Simulation summary

Ru<sub>3</sub>Pd<sub>2</sub>Ge<sub>2</sub>Si<sub>3</sub> [Cmmm, no. 65], pressure: 4.5 GPa by WC => calculated band gap 0.00 eV
indium aluminum nitride In<sub>2</sub>AlN<sub>3</sub> [I-4m2, no. 119] by HSE03 => calculated band gap 1.22 eV
zirconium tetrachloride [P2/c, no. 13] by HSE06@PBE => calculated band gap 5.18 eV
VMoS2Se2 [P-6m2] by r²SCAN+rVV10 => calculated band gap 0.17 eV